Crystal; Symmetry; System; Method; Remark; Result; experiment
willemite-II Si3N4; -; substitutional carbon on the nitrogen site, 1 in 16; HSE06@PBE; -; "calculated largest energy gap near the Fermi level 2.401 eV; calculated occupied-unoccupied gap 2.258 eV; M_tot per cell 1 μB; highest spin moment of any atom 0.221 μB"; undoped Si3N4 (amorphous): band gap 5.0 eV (298 K)
AlSb; Cmc21; neutral aluminum-on-antimony antisite defect, under -1% of biaxial strain in the (10-10) plane, 32-atom cell; DFT-PBE; doubtful: the moment doesn't fit the electron count, so bands are partly filled on this k-mesh; "calculated largest energy gap near the Fermi level 0.559 eV; calculated occupied-unoccupied gap 0.000 eV"; undoped AlSb (phase not stated): band gap 1.6 eV (indirect, approximate absorption edge, optical absorption)